DFT results

When Hg4Na3Rb (space group Pmma) is calculated with Ziman's formula (on r2SCAN's electron-phonon coupling, with PBEsol's spin-orbit correction), the rise of the phonon-limited resistivity with temperature at 300 K in r2SCAN, with any correction for spin-orbit coupling is 0.337 % per K. When the (112) surface of LiMg3Ga3 (space group C2/m) is calculated with r2SCAN, the surface energy is 0.67 J/m². When Hf2CAs (space group P6_3/mmc) is calculated with Ziman's formula (on r2SCAN's electron-phonon coupling, with PBEsol's spin-orbit correction), the rise of the phonon-limited resistivity with temperature at 300 K in r2SCAN, with any correction for spin-orbit coupling is 0.402 % per K. We ran r2SCAN, harmonic on NbScSb (space group I4/mmm) and found that its lowest optical phonon at Γ (negative if imaginary) by r2SCAN is 99 cm⁻¹, its highest phonon at Γ without the LO shift by r2SCAN is 250 cm⁻¹, its lowest phonon among the waves that double the cell (negative if imaginary) by r2SCAN is -24 cm⁻¹, its most imaginary phonon (negative, or 0 if there is none) by r2SCAN is -24 cm⁻¹ and its top of the phonon spectrum by r2SCAN is 250 cm⁻¹.